We ran DFT (r2SCAN) on MnAu<sub>3</sub> (I4/mmm) and found that its ħω_p is 5.98 eV, its square root of the mean-square Fermi velocity is 8.19 ×10⁵ m/s, its ρλ is 11.7 ×10⁻¹⁶ Ω m², its lowest Drude plasma frequency is 5.80 eV, its ω<sub>p</sub>,max is 6.31 eV and its product of bulk resistivity and mean free path (ρ<sub>0λ</sub>) along the optimal axis is 10.8 ×10⁻¹⁶ Ω m².
When Ta3Nb2Mo2 (R-3m) is calculated with DFT (r2SCAN), the ħω_p is 6.23 eV, the square root of the mean-square Fermi velocity is 5.15 ×10⁵ m/s, the ρλ is 7.04 ×10⁻¹⁶ Ω m², the lowest Drude plasma frequency is 6.08 eV, the ω<sub>p</sub>,max is 6.30 eV and the product of bulk resistivity and mean free path (ρ<sub>0λ</sub>) along the optimal axis is 6.91 ×10⁻¹⁶ Ω m².
When Y<sub>4</sub>AgS<sub>2</sub> (Cmcm) is calculated with DFT (r2SCAN), the ħω_p is 2.15 eV, the square root of the mean-square Fermi velocity is 3.02 ×10⁵ m/s, the ρλ is 35.3 ×10⁻¹⁶ Ω m², the lowest Drude plasma frequency is 1.61 eV, the ω<sub>p</sub>,max is 2.92 eV and the product of bulk resistivity and mean free path (ρ<sub>0λ</sub>) along the optimal axis is 22.2 ×10⁻¹⁶ Ω m².
When Ti<sub>2</sub>MoAl<sub>3</sub> (Cmmm) is calculated with DFT (r2SCAN), the ħω_p is 4.49 eV, the square root of the mean-square Fermi velocity is 4.67 ×10⁵ m/s, the ρλ is 12.2 ×10⁻¹⁶ Ω m², the lowest Drude plasma frequency is 3.79 eV, the ω<sub>p</sub>,max is 4.89 eV and the product of bulk resistivity and mean free path (ρ<sub>0λ</sub>) along the optimal axis is 10.8 ×10⁻¹⁶ Ω m².
When Sc<sub>3</sub>HfZr<sub>2</sub>N<sub>6</sub> (C2/m) is calculated with DFT (r2SCAN), the ħω_p is 6.22 eV, the square root of the mean-square Fermi velocity is 8.61 ×10⁵ m/s, the ρλ is 11.2 ×10⁻¹⁶ Ω m², the lowest Drude plasma frequency is 6.19 eV, the ω<sub>p</sub>,max is 6.25 eV and the product of bulk resistivity and mean free path (ρ<sub>0λ</sub>) along the optimal axis is 11.0 ×10⁻¹⁶ Ω m².
When Zr<sub>2</sub>Cu<sub>3</sub>Zn (P6<sub>3</sub>/mmc) is calculated with DFT (r2SCAN), the ħω_p is 3.57 eV, the square root of the mean-square Fermi velocity is 3.07 ×10⁵ m/s, the ρλ is 13.0 ×10⁻¹⁶ Ω m², the lowest Drude plasma frequency is 3.51 eV, the ω<sub>p</sub>,max is 3.67 eV and the product of bulk resistivity and mean free path (ρ<sub>0λ</sub>) along the optimal axis is 12.5 ×10⁻¹⁶ Ω m².
We ran DFT (r2SCAN) on SrCaPt<sub>2</sub>Zn (Imm2) and found that its ħω_p is 4.72 eV, its square root of the mean-square Fermi velocity is 6.55 ×10⁵ m/s, its ρλ is 15.3 ×10⁻¹⁶ Ω m², its lowest Drude plasma frequency is 3.87 eV, its ω<sub>p</sub>,max is 5.52 eV and its product of bulk resistivity and mean free path (ρ<sub>0λ</sub>) along the optimal axis is 11.4 ×10⁻¹⁶ Ω m².
We ran DFT (r2SCAN) on Y<sub>5</sub>CN<sub>4</sub> (R-3m) and found that its ħω_p is 1.80 eV, its square root of the mean-square Fermi velocity is 3.52 ×10⁵ m/s, its ρλ is 56.2 ×10⁻¹⁶ Ω m², its lowest Drude plasma frequency is 0.40 eV, its ω<sub>p</sub>,max is 2.19 eV and its product of bulk resistivity and mean free path (ρ<sub>0λ</sub>) along the optimal axis is 38.2 ×10⁻¹⁶ Ω m².
We ran DFT (r2SCAN) on Sc4BiPSe2 (P2/m) and found that its ħω_p is 3.60 eV, its square root of the mean-square Fermi velocity is 4.75 ×10⁵ m/s, its ρλ is 18.9 ×10⁻¹⁶ Ω m², its lowest Drude plasma frequency is 2.72 eV, its ω<sub>p</sub>,max is 4.09 eV and its product of bulk resistivity and mean free path (ρ<sub>0λ</sub>) along the optimal axis is 15.2 ×10⁻¹⁶ Ω m².
We ran DFT (r2SCAN) on CaIn<sub>2</sub>Ga<sub>2</sub> (I4/mmm) and found that its ħω_p is 4.83 eV, its square root of the mean-square Fermi velocity is 9.36 ×10⁵ m/s, its ρλ is 21.3 ×10⁻¹⁶ Ω m², its lowest Drude plasma frequency is 3.28 eV, its ω<sub>p</sub>,max is 5.45 eV and its product of bulk resistivity and mean free path (ρ<sub>0λ</sub>) along the optimal axis is 17.6 ×10⁻¹⁶ Ω m².
We ran DFT (r2SCAN) on Ba<sub>2</sub>MgGa<sub>4</sub>Ge<sub>3</sub> (P-4m2) and found that its ħω_p is 4.20 eV, its square root of the mean-square Fermi velocity is 6.91 ×10⁵ m/s, its ρλ is 20.9 ×10⁻¹⁶ Ω m², its lowest Drude plasma frequency is 1.38 eV, its ω<sub>p</sub>,max is 5.05 eV and its product of bulk resistivity and mean free path (ρ<sub>0λ</sub>) along the optimal axis is 14.7 ×10⁻¹⁶ Ω m².
We ran DFT (r2SCAN) on Y<sub>4</sub>RuIr<sub>3</sub> (P4/mmm) and found that its ħω_p is 4.57 eV, its square root of the mean-square Fermi velocity is 6.57 ×10⁵ m/s, its ρλ is 17.1 ×10⁻¹⁶ Ω m², its lowest Drude plasma frequency is 4.50 eV, its ω<sub>p</sub>,max is 4.72 eV and its product of bulk resistivity and mean free path (ρ<sub>0λ</sub>) along the optimal axis is 16.3 ×10⁻¹⁶ Ω m².
When CaSnP (P4/nmm) is calculated with r2SCAN+rVV10, the ħω_p is 4.48 eV, the square root of the mean-square Fermi velocity is 9.23 ×10⁵ m/s, the ρλ is 24.9 ×10⁻¹⁶ Ω m², the lowest Drude plasma frequency is 1.88 eV, the ω<sub>p</sub>,max is 5.32 eV and the product of bulk resistivity and mean free path (ρ<sub>0λ</sub>) along the optimal axis is 18.5 ×10⁻¹⁶ Ω m².
When Ti<sub>4</sub>CoSn (P4/mcc) is calculated with DFT (r2SCAN), the ħω_p is 2.08 eV, the square root of the mean-square Fermi velocity is 1.70 ×10⁵ m/s, the ρλ is 20.9 ×10⁻¹⁶ Ω m², the lowest Drude plasma frequency is 1.90 eV, the ω<sub>p</sub>,max is 2.40 eV and the product of bulk resistivity and mean free path (ρ<sub>0λ</sub>) along the optimal axis is 17.6 ×10⁻¹⁶ Ω m².
We ran r2SCAN+rVV10 on AgPtSe<sub>4</sub> (Imma) and found that its ħω_p is 1.89 eV, its square root of the mean-square Fermi velocity is 3.27 ×10⁵ m/s, its ρλ is 48.3 ×10⁻¹⁶ Ω m², its lowest Drude plasma frequency is 0.74 eV, its ω<sub>p</sub>,max is 2.82 eV and its product of bulk resistivity and mean free path (ρ<sub>0λ</sub>) along the optimal axis is 22.3 ×10⁻¹⁶ Ω m².
We ran DFT (r2SCAN) on BaSrCa (Fmm2) and found that its ħω_p is 1.91 eV, its square root of the mean-square Fermi velocity is 2.43 ×10⁵ m/s, its ρλ is 37.1 ×10⁻¹⁶ Ω m², its lowest Drude plasma frequency is 1.39 eV, its ω<sub>p</sub>,max is 2.13 eV and its product of bulk resistivity and mean free path (ρ<sub>0λ</sub>) along the optimal axis is 31.5 ×10⁻¹⁶ Ω m².
When Ca<sub>6</sub>Mg<sub>2</sub>Rh (Fm-3m) is calculated with DFT (r2SCAN), the ħω_p is 3.46 eV, the square root of the mean-square Fermi velocity is 4.91 ×10⁵ m/s and the ρλ is 21.5 ×10⁻¹⁶ Ω m².
When La<sub>3</sub>In<sub>2</sub>Al<sub>2</sub> (C2/m) is calculated with DFT (r2SCAN), the ħω_p is 2.66 eV, the square root of the mean-square Fermi velocity is 3.46 ×10⁵ m/s, the ρλ is 25.4 ×10⁻¹⁶ Ω m², the lowest Drude plasma frequency is 2.26 eV, the ω<sub>p</sub>,max is 3.12 eV and the product of bulk resistivity and mean free path (ρ<sub>0λ</sub>) along the optimal axis is 19.1 ×10⁻¹⁶ Ω m².
We ran DFT (r2SCAN) on Mg2PdGa8 (P4/mmm) and found that its ħω_p is 7.30 eV, its square root of the mean-square Fermi velocity is 10.4 ×10⁵ m/s, its ρλ is 10.1 ×10⁻¹⁶ Ω m², its lowest Drude plasma frequency is 6.54 eV, its ω<sub>p</sub>,max is 7.65 eV and its product of bulk resistivity and mean free path (ρ<sub>0λ</sub>) along the optimal axis is 9.40 ×10⁻¹⁶ Ω m².
We ran DFT (r2SCAN) on LaCuAg<sub>2</sub> (C2/c) and found that its ħω_p is 3.22 eV, its square root of the mean-square Fermi velocity is 3.65 ×10⁵ m/s, its ρλ is 18.9 ×10⁻¹⁶ Ω m², its lowest Drude plasma frequency is 2.79 eV, its ω<sub>p</sub>,max is 3.75 eV and its product of bulk resistivity and mean free path (ρ<sub>0λ</sub>) along the optimal axis is 15.1 ×10⁻¹⁶ Ω m².
When AuSbSe (Pm) is calculated with DFT (r2SCAN), the ħω_p is 5.07 eV, the square root of the mean-square Fermi velocity is 8.65 ×10⁵ m/s, the ρλ is 17.9 ×10⁻¹⁶ Ω m², the lowest Drude plasma frequency is 2.15 eV, the ω<sub>p</sub>,max is 7.60 eV and the product of bulk resistivity and mean free path (ρ<sub>0λ</sub>) along the optimal axis is 8.56 ×10⁻¹⁶ Ω m².
When Hf<sub>2</sub>RuAu<sub>6</sub> (C2/m) is calculated with DFT (r2SCAN), the ħω_p is 3.84 eV, the square root of the mean-square Fermi velocity is 5.17 ×10⁵ m/s, the ρλ is 19.5 ×10⁻¹⁶ Ω m², the lowest Drude plasma frequency is 3.39 eV, the ω<sub>p</sub>,max is 4.10 eV and the product of bulk resistivity and mean free path (ρ<sub>0λ</sub>) along the optimal axis is 16.6 ×10⁻¹⁶ Ω m².
When Mg<sub>5</sub>HfIn<sub>6</sub> (Immm) is calculated with DFT (r2SCAN), the ħω_p is 5.26 eV, the square root of the mean-square Fermi velocity is 7.64 ×10⁵ m/s, the ρλ is 14.5 ×10⁻¹⁶ Ω m², the lowest Drude plasma frequency is 4.81 eV, the ω<sub>p</sub>,max is 5.55 eV and the product of bulk resistivity and mean free path (ρ<sub>0λ</sub>) along the optimal axis is 13.1 ×10⁻¹⁶ Ω m².
When Mg<sub>3</sub>Ga<sub>8</sub>Al<sub>3</sub> (Immm) is calculated with DFT (r2SCAN), the ħω_p is 6.68 eV, the square root of the mean-square Fermi velocity is 9.44 ×10⁵ m/s, the ρλ is 11.2 ×10⁻¹⁶ Ω m², the lowest Drude plasma frequency is 6.31 eV, the ω<sub>p</sub>,max is 7.06 eV and the product of bulk resistivity and mean free path (ρ<sub>0λ</sub>) along the optimal axis is 10.2 ×10⁻¹⁶ Ω m².